Computed values

compound; symmetry; case; method; remark; result
La6YSe8; I4/mmm; neutral Y-on-La antisite, 30-atom cell, from the pure elements; PBEsol; -; formation energy E_f 0.38 eV
Ga2Al3P5; R3m; (11-20) surface, 5.8 Å film; PBEsol; -; theoretical lowest direct band-gap energy E_dir 0.426 eV
YAsTe; P4/nmm, no. 129; neutral point defect V_As, 48-atom cell; LDA; -; N(E) within ~0.4 eV of EF 0.354 states/eV per atom
Fe3CoSi4; R3, no. 146; neutral point defect Si_Co, 32-atom cell; PBEsol; doubtful: the result may have an error that comes from the set-up or the analysis; mean outward relaxation of the nearest neighbours around the defect 0.023 Å
HfTiCu; I4mm, no. 107; -; HISS; -; theoretical Eg 0.00 eV
Y2LuScO6; P21/c; (010) surface, 10.9 Å film; HSE06; -; theoretical Eg 4.66 eV
Zr2GaN; R3m, no. 160; neutral point defect V_Ga, 28-atom cell, from the pure elements; HSE06; doubtful: it includes the strain energy of another functional's geometry; formation energy E_f 3.14 eV
strontium dialuminate; C2/c, no. 15; point defect H_O (site 1 of 4), 1 in 28; SevenNet-0 (machine-learned potential); -; substitutional energy 5.00 eV
Nb3W2Mo4(10-10) surface; P-3m1, no. 164; 15.5 Å film; HSE06; -; workfunction 3.89 eV
HfAsP; P4/nmm, no. 129; -; r2SCAN; -; N(E) within ~0.2 eV of EF 0.327 states/eV per atom
T2-Ta5B2Si; -; -; r2SCAN; -; "lattice parameter a 6.215 Å; unit cell dimension c 11.55 Å"
TiTa4Mo5(110) surface; P4/mmm, no. 123; 4.5 Å film; EAM (force field); -; surface formation energy 2.04 J m⁻²
Ti2Au2AlTl; P-4m2; -; LDA; doubtful: it includes the strain energy of another functional's geometry; mixing enthalpy with respect to F-43m TiAuAl and F-43m TiAuTl -7.561 meV per atom
InTeS; Cmcm; Bi substituting for Te, 1 in 12; r2SCAN; -; "lattice parameter a 3.999 Å; b 14.41 Å; unit cell dimension c 5.615 Å; average of the 4 shortest interatomic distances from the doping site 2.947 Å; relative change in volume per atom 0.888 %"
Y5PdCu4(110) surface; P4/mmm, no. 123; 9.7 Å film; HSE06; -; theoretical Eg 0.00 eV
BaCa6Mg2; P4/mmm; neutral Xe interstitial, 36-atom cell; PBEsol; -; N(E) within ~0.4 eV of EF 1.196 states/eV per atom